{"compound": "LaCo2SiC", "space_group": "Cmcm", "method": "r2SCAN", "shear modulus μ [GPa]": 83.6, "modulus of elasticity in tension [GPa]": 209, "Poisson's coefficient ν": 0.25, "density [g cm⁻³]": 6.93, "bulk modulus under hydrostatic loading [GPa]": 138, "universal elastic anisotropy index": 0.34}
{"compound": "monoclinic Mg3Pt2Si4", "space_group": "C2/m, No. 12", "method": "r2SCAN", "shear modulus μ [GPa]": 37.1, "modulus of elasticity in tension [GPa]": 99.0, "Poisson's coefficient ν": 0.33, "density [g cm⁻³]": 6.31, "bulk modulus under hydrostatic loading [GPa]": 88.5, "universal elastic anisotropy index": 2.3}
{"compound": "rhombohedral Sr2NH (strontium nitride hydride)", "space_group": "R-3m, No. 166", "method": "r2SCAN", "shear modulus μ [GPa]": 31.4, "modulus of elasticity in tension [GPa]": 76.1, "Poisson's coefficient ν": 0.21, "density [g cm⁻³]": 3.99, "bulk modulus under hydrostatic loading [GPa]": 42.1, "universal elastic anisotropy index": 0.42}
{"compound": "orthorhombic TbNiGe2", "space_group": "Cmcm, No. 63", "method": "r2SCAN", "shear modulus μ [GPa]": 47.1, "modulus of elasticity in tension [GPa]": 124, "Poisson's coefficient ν": 0.31, "density [g cm⁻³]": 8.56, "bulk modulus under hydrostatic loading [GPa]": 110, "universal elastic anisotropy index": 0.43}
{"compound": "cubic YCu4Au3O12", "space_group": "Im-3, No. 204", "method": "r2SCAN", "shear modulus μ [GPa]": 99.4, "modulus of elasticity in tension [GPa]": 256, "Poisson's coefficient ν": 0.29, "density [g cm⁻³]": 9.06, "bulk modulus under hydrostatic loading [GPa]": 200, "universal elastic anisotropy index": 0.00}
{"compound": "cubic Pd7Pt", "space_group": "Fm-3m, No. 225", "method": "r2SCAN", "shear modulus μ [GPa]": 55.9, "modulus of elasticity in tension [GPa]": 153, "Poisson's coefficient ν": 0.37, "density [g cm⁻³]": 13, "bulk modulus under hydrostatic loading [GPa]": 191, "universal elastic anisotropy index": 1.1}
{"compound": "kotulskite (PdTe)", "space_group": "P63/mmc", "expt.": "density = 9.18 g/cm³ (kotulskite, nickeline type)", "method": "r2SCAN", "shear modulus μ [GPa]": 19.1, "modulus of elasticity in tension [GPa]": 54.1, "Poisson's coefficient ν": 0.41, "density [g cm⁻³]": 8.94, "bulk modulus under hydrostatic loading [GPa]": 105, "universal elastic anisotropy index": 0.65}
{"compound": "triclinic C12H19N5O2", "space_group": "P-1, No. 2", "method": "r²SCAN+rVV10", "shear modulus μ [GPa]": 8.0, "modulus of elasticity in tension [GPa]": 20.6, "Poisson's coefficient ν": 0.29, "density [g cm⁻³]": 1.49, "bulk modulus under hydrostatic loading [GPa]": 14.9, "universal elastic anisotropy index": 1.7}